Crystal, Functional, Result
GaAs0.875P0.125/In0.1875Ga0.8125As0.625P0.375 on GaAs(001), HSE06+SOC, electron barrier from the first layer into the second -0.041 eV; hole barrier from the first layer into the second 0.101 eV; computed first layer's gap 1.401 eV; computed second layer's gap 1.461 eV
interface of Al0.6875In0.3125N with Ga0.875In0.125N on a (0001) GaN substrate, HSE06+SOC, electron barrier from the first layer into the second -0.144 eV; computed first layer's gap 2.908 eV; computed second layer's gap 2.746 eV